trigonal Al₃NPAs in P3m1, #156, under uniaxial strain of +2.4% in the [0001] direction / DFT (LDA) / total energy per atom referenced to zero strain: 4.971 meV per atom / uniaxial stress (+ tensile, − compressive): 3.895 GPa